Simulation summary

Compound	Space group	Functional	Remark	Formation energy [eV atom⁻¹]
BaB2PbO6	R-3, no. 148	SCAN	doubtful: it includes the strain energy of another functional's geometry	-2.36
TaRuIrRh	Pmmm, no. 47	HSE06	doubtful: it includes the strain energy of another functional's geometry	-0.68
GaAl6Sb3As4	C2/m	r2SCAN	-	-0.10
Ti8Fe3Ni	P422	mBEEF	-	-0.17
Ti3Se	R-3c	vdW-DF2	-	-0.11
LaYSbC2	I4mm, no. 107	SCAN	doubtful: it includes the strain energy of another functional's geometry	0.21
TaCuAl	Imma, no. 74	LDA	doubtful: it includes the strain energy of another functional's geometry	-0.27
TiRhCu	I4mm	r²SCAN-L	-	-0.47